DFT results

Formula	Space group	Case	Theory	Result
D03 Ta3W	-	(331) surface plane	r2SCAN	workfunction 4.3 eV
monoclinic ordered CuInTe0.5S1.5	No. 5	-	MPB, on r2SCAN+rVV10 with the gap of HSE06	minimum wavelength for anomalous GVD in a waveguide 1440 nm
Ti2GaSi3	C2	-	r2SCAN	atomic volume 15 Å3/atom
cubic OsPtSc2	No. 225	-	r2SCAN+rVV10	atomic volume 17 Å3/atom
cubic GdPt3	No. 221	(211) surface plane	r2SCAN	workfunction 4.1 eV
orthorhombic Cu3O5Ra2	No. 65	-	r2SCAN+U	density 7.54 g/cc; signed distance to the hull of all other phases (positive above) 43 meV atom⁻¹
tetragonal AgGaMg2S4	No. 121	(112) surface plane	r2SCAN+rVV10	E_surf 0.9 J m⁻²
tetragonal AlO7SbSr3	No. 107	-	HSE06	calculated direct gap Eg^dir 3.72 eV; density 5.52 g/cc; signed distance to the hull of all other phases (positive above) 56 meV atom⁻¹